Computed values

| formula | space group | case | theory | remark | result |
|---|---|---|---|---|---|
| the reaction Al(CH3CH(CH2)CH3)(iPr-amd)* → Al(CH3CH(CH2)CH3)* + iPr-amd* on Al-terminated Ni2Al3(10-11) | - | iPr-amd: N,N'-diisopropylacetamidinate | RPBE//rev-vdW-DF2 | - | energy barrier for the surface reaction from the adsorbed initial state 0.70 eV |
| amorphous Ga-Zn oxide (Ga:Zn = 1:2) | - | O atom (bonded to 1 Ga and 2 Zn; 2.80 Å from the defect) at interstitial H (charge -1; as H on metal; nearest metals Zn at 1.6 Å, Zn at 2.0 Å, Zn at 2.7 Å, Zn at 2.9 Å and Zn at 3.0 Å) | DFT (r2SCAN) | such values missed their lab check; a learned potential made the glass; usually not the lowest form at this charge; includes a lasting rearrangement of the glass | oxygen-17 quadrupolar coupling C_Q 5.49 MHz; asymmetry η_Q of the quadrupole coupling tensor 0.16 |
| free-standing (001) slab of monoclinic (P21/c) Hf0.5Zr0.5O2 with 6 cation layers | - | Hf and Zr in alternate planes, 2×1 cell, bare, doped with 1 Be for Hf and 1 O vacancy per 53 Å² cell, dopants in the middle layers | r²SCAN+rVV10 | not checked against measurements | mean effective co-ordination number of beryllium 3.0; average nearest-neighbor bond length of Be 1.571 angstrom; average Bader charge of Be 1.73 e; closest Be-to-O-vacancy distance 2.80 angstrom; bond-vector change averaged over bonds far from the dopants 0.14 angstrom |
| wurtzite AlN | P63mc | Li on Al's site next to Zn on Al's site, charge -1, spin 1, about Cs symmetry, nucleus: N with 3 Al at 1.90 to 1.91 Å and 1 Li at 2.23 Å, with the most spin | hybrid DFT (HSE06) | - | site-projected net spin of p character (PAW sphere) 0.499 electrons |
| zinc-blende-structure ZnS(110), clean | - | etch step CH3F(g) → CH3 (on 1 S) + F (on 1 Zn) (CH3F breaking its C-F bond), 1.22 nm² cell | HSE06-D3(BJ)//r²SCAN+rVV10 | not checked against measurements | adsorption energy of the reactant in the initial state, negative when bound -0.41 eV; E(product) − E(separated reactants) -0.33 eV |
| alpha-GaN | - | pair made of a Fe dopant on a Ga site and an O dopant on a N site, charge +1, spin 5/2, about Cs symmetry, nucleus: O with 3 Ga at 2.02 to 2.04 Å and 1 Fe at 2.03 Å, part of the defect, 2.03 Å from the atom with the most spin | hybrid DFT (HSE06) | - | smallest-magnitude principal value of the ¹⁷O hyperfine tensor -7.99 MHz; intermediate-magnitude principal value of the ¹⁷O hyperfine tensor -8.26 MHz; ¹⁷O A-tensor eigenvalue of largest magnitude -14.3 MHz; core-polarization contribution to the ¹⁷O isotropic hyperfine coupling constant 2.57 MHz |
| aqueous oxidation of the Si-Si bond of SiF-Si across the dimer of a nine-atom cage cut from Si(100) and capped with H (a cluster model of silicon) by HO2⁻ | - | 3 further explicit waters, etchant at 1 mol/L, multistep oxidation | B3LYP-D4/C-PCM | this method missed its lab check; rough, as its top isn't a saddle | increase in Gibbs energy at 25 °C across the pair of points setting the barrier in ωB97M-V 30.5 kJ/mol |
| tetragonal P42/nmc ZrO2 co-doped with Y on 3.12% of cation sites and Cl on 1.56% of anion sites | - | stress-free, one quasi-random Zr31YO63Cl cell | DFT (LDA) | not checked against measurements; the cell is held, and may deform if free | tr(ε_∞)/3 5.54 |
| clean β-Si3N4(0001) slab | - | O atom (bonded to C and Si; one of 2 alike) of intact adsorbed Si(OEt)4, coverage 0.67 per nm² | r²SCAN+rVV10 | the surface is metastable, as it has a lower form; partly dissociated, with a bond stretched by over 18% | oxygen–carbon bond length 1.43 angstrom; oxygen–silicon bond length 1.63 angstrom; height z (z = 0 at the top heavy atom of the adsorbate-free surface) 2.5 angstrom |
| amorphous ternary oxide containing indium and zinc in a mole ratio of 1 to 1 | - | Zn atom (bonded to 4 O; 3.96 Å from the defect) at an O vacancy (charge +2; the missing O was bonded to 4 In; nearest metals In at 1.7 Å, In at 2.5 Å, In at 2.7 Å, In at 2.7 Å and Zn at 3.5 Å) | DFT (r2SCAN) | such values missed their lab check; a learned potential made the glass; the structure isn't a minimum in HSE06 | ⁶⁷Zn quadrupolar coupling constant C_Q -17.2 MHz; asymmetry η_Q of the quadrupole coupling tensor 0.53 |
| the aqueous cleavage of the Si-Si bond of Si(OH)3-SiH2CH3 (a cluster model of carbon-doped silicon) by F⁻ | - | 3 further explicit waters, etchant at 1 mol/L, associative path | DLPNO-CCSD(T)/CBS//B3LYP-D4 plus ωB97M-V/SMD solvation | this method missed its lab check; the change with temperature is unreliable | base-10 logarithm of the per-bond Eyring rate in s⁻¹ at 80 °C and an etchant concentration of 1 mol L⁻¹ -0.7 |
| single Ga atom adsorbed on monolayer 1T-PtSe2 | - | - | DFT (PBEsol) | the same calculation in r2SCAN+rVV10 missed its lab check on metal adatoms | energy of adsorption from the free atom (negative for stable adsorption) -2.029 eV |